Ag3VS3Te [R3m] | r2SCAN (remark: doubtful) | mean electron effective mass 3.91 electron masses
Ca2ScAgTe4 [P2/m] | r2SCAN | lattice constant a 7.521 Å | lattice constant b 4.368 Å | lattice constant c 7.646 Å | density 5.219 g/cm³ | mean distance to the nearest neighbour 3.027 Å | β of the conventional cell 109.7 °
monoclinic Y2WMoGe2C [Cm], uniaxial [001] strain of +3% | r2SCAN | volume 18.3 Å³ per atom
hexagonal ordered Mo0.5W0.5N [P-6m2], P = 20 GPa | r2SCAN-L | density of states within about 0.4 eV of the Fermi level 0.536 states/eV per atom
orthorhombic CsCa2BiO5 [Immm] | MACE-MPA-0 (machine-learned potential) (remark: without LO-TO splitting) | highest zone-center phonon frequency 604 cm⁻¹
Mo2Si [P-31m] | r2SCAN | density 6.903 g/cm³ | mean distance to the nearest neighbour 2.409 Å | lattice constant a 5.869 Å | lattice constant c 5.322 Å | mean distance from the Si site to its 6 nearest neighbours 2.474 Å
orthorhombic ScHfNO2 [I2_12_12_1] | PBEsol | formation energy -2.85 eV per atom
tetragonal Cs2TeCl2Br4 [I4/mmm] | r2SCAN | volume 36.0 Å³ per atom